The (010) surface of TaVGe in Pnma (3.4 Å film) was studied in r2SCAN, where its specific surface energy equals 2.52 J m-2.

ordered Mg0.25Zn0.75S0.5Se0.5 in Pm was studied in PBEsol, where its cell volume per atom equals 21.6 Å³ per atom.

The (11-20) surface of AuInBi in P63mc (9.0 Å film) was studied in PBEsol, where its specific surface energy equals 0.39 J m-2.

SnTi3 in Pm-3m was studied in BEEF-vdW, where its DOS within ~0.4 eV of EF equals 1.543 states/eV per atom.